Simulation summary

formula	system	theory	remark	E_a,fwd [eV]	energy difference between final and initial states, E_f − E_i [eV]
Si dangling bond back-bonded to three O atoms near the SiO2/Si(110) interface	4.3 Å into the amorphous SiO2 from interface 2, total charge 0, reaction: Si-H + HF → Si-F + H2	RPBE	one path at one site in one model; the reactants have a lower arrangement; not checked against measurements	1.19	-1.30